Computed values

## sphalerite zinc selenide, phosphorus incorporated on the selenium sublattice, q = -1, without phonon-carrier scattering
HSE06 (partly with r2SCAN force constants) + T-matrix and Boltzmann transport results
remark: the same calculation in r2SCAN missed its lab check on dopants that give free carriers; the defect's scattering is probably a little low
κL at 300 K with 1 × 10¹⁷ defects/cm³: 17.5 W/m·K
κ_lat(300 K) at a defect concentration of 1×10¹⁸ cm⁻³: 17.5 W/m·K
κL at 300 K with 1 × 10¹⁹ defects/cm³: 17.3 W/m·K
lattice contribution to the thermal conductivity at 300 K with 1 × 10²⁰ defects per cm³: 15.5 W/m·K
lattice thermal conductivity (LTC) with 1 × 10^21 defects/cm^3 at T = 300 K: 10.4 W/m·K

## Co(acac)3 adsorbed on Co/Si-terminated CoSi(100) precovered with 10.2 H per nm², 1.56 nm² cell, acac: acetylacetonate
r2SCAN+rVV10//rev-vdW-DF2 results
remark: the same calculation in rev-vdW-DF2 missed its lab check on clean surfaces; the slab's lower magnetic state isn't used
E_ads (negative if bound): -0.77 eV

## hydroxylated α-Al2O3(0001), with 15.3 bridging OH per nm², N atom (in C10H24N3W; bonded to C and W; accepting an H bond from O; one of 2 alike) of the adsorbed product of the step O-H* + W(NtBu)2(NMe2)2 → O-W(NtBu)2(NMe2)* + HNMe2, coverage 0.73 per nm²
PBEsol ΔSCF on r2SCAN+rVV10 geometries results
remark: its lab check passed, but had no case like this; the product may have lower forms
binding energy Eb of the nitrogen 1s level with respect to the vacuum level of the surface without adsorbates (calibrated to one measured line): 400.67 eV

## (101)-oriented alpha-cristobalite SiO2 with 4.9 Q3 Si-OH surface sites per nm², band of the Si-O stretch of OH bonded to Hf and Si (one mode per cell) at the reacting site before the step O-HfCl3* + HCOOH → O-HfCl2(O2CH)* + HCl (earlier: HfCl4 binds at O-H and loses Cl as HCl), A_cell = 1.6 nm²
r2SCAN+rVV10 results
average length of the stretching bonds: 1.675 Å
Cartesian IFC between the bonded atoms in the bond direction: 18.7 eV/Å²